Simulation summary

A neutral N-site vacancy (next to 6 Hf) in ordered Hf0.6Zr0.4N in #166 (simulation box of 30 atoms) was studied in PBE, where its mean outward displacement of first-shell atoms from the defect site equals 0.044 Å and its largest atomic shift in the host crystal equals 0.057 Å.
A neutral Ge-site vacancy (next to 3 Pb and 1 Si) in Ge2PbSi in #160 (simulation box of 28 atoms) was studied in PBEsol, where its mean outward displacement of first-shell atoms from the defect site equals -0.443 Å and its largest atomic shift in the host crystal equals 0.521 Å.
A neutral W-on-Te antisite defect in SeTeW in #187 (-0.5% biaxial strain in the (0001) plane, 24-atom supercell) was studied in rev-vdW-DF2, where its mean outward displacement of first-shell atoms from the defect site equals -0.244 Å and its largest atomic shift in the host crystal equals 0.264 Å.
A neutral Ga-site vacancy (next to 1 As and 3 P) in CuPt-ordered GaP0.5As0.5 in #160 (simulation box of 28 atoms) was studied in PBEsol, where its mean outward displacement of first-shell atoms from the defect site equals -0.205 Å and its largest atomic shift in the host crystal equals 0.356 Å.
A neutral Lu vacancy in cubic Laves phase LuAl2 in Fd-3m (24-atom cell) was studied in r2SCAN, where its mean outward displacement of first-shell atoms from the defect site equals 0.011 Å and its largest atomic shift in the host crystal equals 0.167 Å.
A neutral Si vacancy (site 2 of 2) in GeSi3O8 in C2 (24-atom cell) was studied in PBEsol, where its mean outward displacement of first-shell atoms from the defect site equals -0.240 Å and its largest atomic shift in the host crystal equals 0.937 Å.
Within rev-vdW-DF2, a neutral Te-on-Se antisite defect (site 2 of 2) in ordered MoS0.5SeTe0.5 in #156 (simulation box of 24 atoms) is found to have a mean outward displacement of first-shell atoms from the defect site of 0.043 Å and a largest atomic shift in the host crystal of 0.045 Å.
Within PBEsol, a neutral O-site vacancy in CdO in #225 (simulation box of 32 atoms) is found to have a mean outward displacement of first-shell atoms from the defect site of -0.017 Å and a largest atomic shift in the host crystal of 0.017 Å.
Within PBE, a neutral Si-site vacancy (site 7 of 7) in ordered Sn0.1Ge0.2Si0.7 in #8 (simulation box of 30 atoms) is found to have a mean outward displacement of first-shell atoms from the defect site of -0.288 Å and a largest atomic shift in the host crystal of 0.468 Å.
A neutral Co-site vacancy (site 1 of 2) in ordered Ta0.5Nb0.5Co3 in #187 (simulation box of 24 atoms) was studied in PBEsol, where its mean outward displacement of first-shell atoms from the defect site equals -0.013 Å and its largest atomic shift in the host crystal equals 0.091 Å.
A neutral O vacancy (site 3 of 3) in Ga2TiO5 in C2/c (32-atom cell) was studied in PBE, where its mean outward displacement of first-shell atoms from the defect site equals 0.002 Å and its largest atomic shift in the host crystal equals 0.290 Å.
Within PBE+D3(BJ), a neutral Te vacancy (next to 3 Sb) in BiSbTe3 in R3m (35-atom cell) is found to have a mean outward displacement of first-shell atoms from the defect site of -0.123 Å and a largest atomic shift in the host crystal of 0.135 Å.
Within PBEsol, a neutral Ta-on-Zr antisite defect (site 1 of 3) in C2TaZr in #25 (simulation box of 24 atoms) is found to have a mean outward displacement of first-shell atoms from the defect site of -0.040 Å and a largest atomic shift in the host crystal of 0.049 Å.
Within PBEsol, a neutral Zn-site vacancy in ordered Cd0.5Hg0.25Zn0.25S in #156 (simulation box of 32 atoms) is found to have a mean outward displacement of first-shell atoms from the defect site of 0.007 Å and a largest atomic shift in the host crystal of 0.259 Å.
A neutral Na-on-K antisite defect in ordered K0.5Na0.5SbO3 in #146 (simulation box of 40 atoms) was studied in PBE, where its mean outward displacement of first-shell atoms from the defect site equals -0.058 Å and its largest atomic shift in the host crystal equals 0.086 Å.
Within PBE+D3(BJ), a neutral I-site vacancy (site 1 of 2) in beta-BiI (simulation box of 24 atoms) is found to have a mean outward displacement of first-shell atoms from the defect site of -0.392 Å and a largest atomic shift in the host crystal of 0.487 Å.
A neutral Lu vacancy in half-Heusler LuPtBi in F-43m (24-atom cell) was studied in LDA, where its mean outward displacement of first-shell atoms from the defect site equals 0.086 Å and its largest atomic shift in the host crystal equals 0.108 Å.
A neutral Bi-site vacancy in half-Heusler BiCoZr (simulation box of 24 atoms) was studied in r2SCAN, where its mean outward displacement of first-shell atoms from the defect site equals 0.050 Å and its largest atomic shift in the host crystal equals 0.050 Å.
A neutral Te-site vacancy (site 3 of 5) in AlBiSb2Te5 in #156 (simulation box of 36 atoms) was studied in rev-vdW-DF2, where its mean outward displacement of first-shell atoms from the defect site equals -0.366 Å and its largest atomic shift in the host crystal equals 0.367 Å.
Within PBEsol, a neutral Ti-site vacancy (site 3 of 3) in CN3NbTi3 in #160 (simulation box of 32 atoms) is found to have a mean outward displacement of first-shell atoms from the defect site of 0.079 Å and a largest atomic shift in the host crystal of 0.107 Å.
A neutral Ti-on-Ir antisite defect in IrPdSi4Ti2 in #6 (simulation box of 32 atoms) was studied in PBEsol, where its mean outward displacement of first-shell atoms from the defect site equals 0.079 Å and its largest atomic shift in the host crystal equals 0.154 Å.
A neutral Al-site vacancy (site 2 of 2) in Al2B3N5 in #160 (simulation box of 40 atoms) was studied in PBEsol, where its mean outward displacement of first-shell atoms from the defect site equals 0.065 Å and its largest atomic shift in the host crystal equals 0.084 Å.
A neutral O vacancy (next to 1 Mo) in WMoO6 in P4mm (32-atom cell) was studied in r2SCAN, where its mean outward displacement of first-shell atoms from the defect site equals 0.477 Å and its largest atomic shift in the host crystal equals 0.477 Å.
Within PBE+D3(BJ), a neutral Mg-site vacancy in I4MgPb in #164 (simulation box of 24 atoms) is found to have a mean outward displacement of first-shell atoms from the defect site of 0.051 Å and a largest atomic shift in the host crystal of 0.093 Å.